InGaZnO4 (amorphous, quench rate = 3 K/ps), O atom (bonded to 1 In, 1 Ga and 1 Zn; to 2 Ga and 1 Zn without the defect; 3.03 Å from the defect) at an O vacancy (charge 0; the missing O was bonded to 1 In, 1 Ga and 1 Zn; nearest metals In at 1.7 Å, Zn at 2.0 Å, Ga at 2.1 Å, Zn at 2.8 Å and Ga at 3.1 Å) by r²SCAN (remark: not checked against measurements; a learned potential made the glass; it may ionize in a larger cell; with the core hole its sign may differ) => O 1s binding energy shift without final-state effects, relative to the O average in the defect-free film -0.16 eV, initial-state contribution to the O 1s binding energy shift, referenced to the same atom with no defect present 0.24 eV
amorphous In-Ga-Zn-O (In:Ga:Zn = 2:1:2), O atom (bonded to 2 In and 2 Zn; 2.91 Å from the defect) at an O vacancy (charge +2; the missing O was bonded to 3 In; nearest metals In at 2.5 Å, In at 2.5 Å, In at 2.5 Å, In at 3.3 Å and Zn at 3.4 Å) by r²SCAN (remark: not checked against measurements; a learned potential made the glass; includes a lasting rearrangement of the glass; without the cell's charged background, about 0.2 eV higher per unit of positive charge; with the core hole its sign may differ) => O 1s binding energy shift without final-state effects, relative to the O average in the defect-free film 0.49 eV, initial-state contribution to the O 1s binding energy shift, referenced to the same atom with no defect present 0.01 eV
HfSiO4 on (001) silicon, model's only O atom bonded to two Hf in the amorphous HfSiO4 in a stack by PBEsol on HSE06 geometries (remark: atoms' shifts narrowly missed their lab check; one small model of the interface) => initial-state contribution to the O 1s binding-energy shift, measured from the mean line inside amorphous HfSiO4 -0.60 eV
In2O3 (amorphous), O atom (bonded to 4 In; 2.87 Å from the defect) at interstitial H (charge -1; as H on metal; nearest metals In at 1.8 Å, In at 2.0 Å, In at 2.8 Å, In at 3.2 Å and In at 3.3 Å) by r²SCAN (remark: not checked against measurements; a learned potential made the glass; usually not the lowest form at this charge; without the cell's charged background, about 0.2 eV higher per unit of positive charge; with the core hole its sign may differ) => O 1s binding energy shift without final-state effects, relative to the O average in the defect-free film 0.63 eV, initial-state contribution to the O 1s binding energy shift, referenced to the same atom with no defect present -0.17 eV
amorphous In-Ga-Zn-O (In:Ga:Zn = 1:1:2), O atom (bonded to 1 In and 3 Zn; 2.85 Å from the defect) at an O vacancy holding one H (charge -1; as H on metal; the missing O was bonded to 2 Ga and 1 Zn; nearest metals Ga at 1.6 Å, Zn at 2.0 Å, In at 3.0 Å, Zn at 3.2 Å and Zn at 3.4 Å) by r²SCAN (remark: not checked against measurements; a learned potential made the glass; it may ionize in a larger cell; metals trap two of the electrons, and in HSE06 such forms are almost never as stable as charge +1; includes a lasting rearrangement of the glass; without the cell's charged background, about 0.2 eV higher per unit of positive charge; with the core hole its sign may differ) => O 1s binding energy shift without final-state effects, relative to the O average in the defect-free film 0.25 eV, initial-state contribution to the O 1s binding energy shift, referenced to the same atom with no defect present 0.15 eV
amorphous In-Ga-Zn-O (In:Ga:Zn = 4:2:3), O atom (bonded to 3 In and 1 Zn; 2.95 Å from the defect) at interstitial H (charge -1; as H on metal; nearest metals In at 1.8 Å, Zn at 2.3 Å, In at 2.8 Å, Zn at 3.0 Å and Zn at 3.1 Å) by r²SCAN (remark: not checked against measurements; a learned potential made the glass; usually not the lowest form at this charge; without the cell's charged background, about 0.2 eV higher per unit of positive charge; with the core hole its sign may differ) => O 1s binding energy shift without final-state effects, relative to the O average in the defect-free film 0.00 eV, initial-state contribution to the O 1s binding energy shift, referenced to the same atom with no defect present 0.06 eV
amorphous In-Ga-Zn oxide (In:Ga:Zn = 2:1:1), O vacancy holding one H (charge -1; with two electrons trapped on metals) by r²SCAN (remark: not checked against measurements; a learned potential made the glass; without the cell's charged background, about 0.2 eV higher per unit of positive charge; with the core hole its sign may differ; most sites may ionize in a larger cell; some sites aren't minima in HSE06; some sites include a lasting rearrangement of the glass; most sites are probably less stable than at charge +1) => initial-state ΔEB(O 1s) (mean for the defect's O neighbors within 4 Å, referenced to the same atoms in the defect-free cell, averaged over 17 sites) -0.04 eV, ΔBE(O 1s) (initial state, with defect minus without for the same atoms, mean over O at r ≤ 4 Å from the defect, min over 17 sites) -0.24 eV, initial-state O 1s core-level shift (CLS) in binding energy, averaged over O within a 4 Å radius of the defect versus the same atoms in the pristine host, highest among 17 defect sites 0.17 eV
amorphous In-Ga-Zn-O (In:Ga:Zn = 1:3:6), O atom (bonded to 1 In, 1 Ga and 1 Zn; 2.88 Å from the defect) at an O vacancy (charge +2; the missing O was bonded to 1 Ga and 3 Zn; nearest metals Zn at 2.2 Å, Ga at 2.5 Å, Zn at 2.6 Å, Zn at 2.7 Å and Zn at 3.4 Å) by r²SCAN (remark: not checked against measurements; a learned potential made the glass; without the cell's charged background, about 0.2 eV higher per unit of positive charge; with the core hole its sign may differ) => O 1s binding energy shift without final-state effects, relative to the O average in the defect-free film 0.32 eV, initial-state contribution to the O 1s binding energy shift, referenced to the same atom with no defect present 0.10 eV
non-crystalline In-Ga oxide of metal composition In:Ga = 1:5, O atom (bonded to 2 Ga; to 1 In and 2 Ga without the defect; 2.36 Å from the defect) at an O vacancy (charge +2; the missing O was bonded to 3 Ga; nearest metals Ga at 2.0 Å, Ga at 2.2 Å, Ga at 2.3 Å, Ga at 3.2 Å and Ga at 3.9 Å) by r²SCAN (remark: not checked against measurements; a learned potential made the glass; without the cell's charged background, about 0.2 eV higher per unit of positive charge; with the core hole its sign may differ) => O 1s binding energy shift without final-state effects, relative to the O average in the defect-free film 0.07 eV, initial-state contribution to the O 1s binding energy shift, referenced to the same atom with no defect present 0.12 eV